Computed values

[HSE06] Sc5Ge3 (space group P63/mcm), +2.4% strain applied along the [1-100] axis: cell volume per atom = 20.4 Å³ per atom
[LDA] Pd5Co (space group Cmmm): magnetic moment = 0.58 μB per atom
[PBEsol] InLiRb2H6 (space group Fm-3m): crystallographic density Dx = 3.573 g/cm³, avg. NN distance rNN = 2.176 Å, unit-cell parameter a = 8.219 Å, avg. NN distance at the In site (4 neighbors) = 1.973 Å
[RS-DDH] NdHI2 (space group R3m) (remark: not the ground state): largest local magnetic moment (spin contribution) = 2.923 μ_B
[r2SCAN0] Ga4AlB3P8 (space group Pmm2): calculated direct band gap = 2.013 eV
[r2SCAN] Fe4Pd3Ni (space group I4/mmm), +0.8% biaxial strain in the (001) plane: average DOS within approximately ±0.2 eV of the Fermi level = 0.593 states/eV per atom, spin polarization around the Fermi energy = -56.59 %, largest local magnetic moment (spin contribution) = 3.112 μ_B
[PBEsol] AgNb4 (space group I4/m): average DOS within approximately ±0.2 eV of the Fermi level = 0.950 states/eV per atom, Hill shear modulus = 53.02 GPa, Hill-averaged Young's modulus = 143.7 GPa, elastic stiffness constant C11 = 233.3 GPa, elastic stiffness constant C12 = 120.5 GPa, elastic stiffness constant C13 = 138.5 GPa
[r2SCAN+D3(BJ)-ATM] ordered TaMo0.5W0.5SiC3 (space group Cm), +2.4% biaxial strain parallel to (001): average DOS within approximately ±0.4 eV of the Fermi level = 0.387 states/eV per atom, E_strain = 16.18 meV/atom, mean in-plane stress σ∥ (positive = tensile) = 8.565 GPa
[PBEsol] SnIn2Hf5 (space group I4/mmm): cell volume per atom = 20.9 Å³ per atom
[r2SCAN] ordered AgAl0.75Ga0.25Te2 (space group Cm), -4.5% strain applied along the [001] axis: cell volume per atom = 30.5 Å³ per atom
[HSE06+D3] SrPtBr6 (space group R-3m) (remark: doubtful): effective mass of electrons = 0.30 m₀
[Tersoff (force field)] Si5C (space group P2/m), -1.5% biaxial strain parallel to (001): cell volume per atom = 15.8 Å³ per atom
[r2SCAN] SnCs3Sb3 (space group Cm): enthalpy of formation = -0.51 eV per atom
[MS0] Hg3STe2 (space group C2), ordered, space group C2, 48% unlike pairs (remark: doubtful: it includes the strain energy of another functional's geometry): enthalpy of formation = -0.16 eV per atom
[HSE06] Mg2ZnTi (space group P4/mmm): calculated E_gap = 0.00 eV
[PBEsol] Mo2CrNbC2N2 (space group P-3m1): average DOS within approximately ±0.4 eV of the Fermi level = 0.403 states/eV per atom